Simulation summary

Compound; System; Functional; Remark; Result
the reaction CH3CCHCCH* → CH2CCHCCH* + H* on Mo(321); -; harmonic transition-state theory on optB88-vdW//rev-vdW-DF2; the same calculation in rev-vdW-DF2 missed its lab check on barriers; "log10 of the forward rate constant in s⁻¹ at 200 °C 8.3; log10 of the forward rate constant in s⁻¹ at 300 °C 9.1; log10 of the forward rate constant in s⁻¹ at 400 °C 9.6; log10 of the reverse reaction rate per site in s⁻¹ at unit coverages and 300 °C 6.7"
the reaction Ru(acac)3* → Ru(acac)2* + acac* on Ru(0001) precovered with 1.3 acac per nm²; 1.59 nm² cell, acac: acetylacetonate; harmonic transition-state theory on RPBE//rev-vdW-DF2; "the barrier may be too high, as the path starts above the reactants' lowest state; DFT didn't follow the whole path; may be too fast, as any rise to the separated fragments isn't counted; the reactant is unbound in this method, so this means little"; "log10 of the forward rate constant in s⁻¹ at 200 °C 5.0; log10 of the forward rate constant in s⁻¹ at 300 °C 6.5; log10 of the forward rate constant in s⁻¹ at 400 °C 7.5"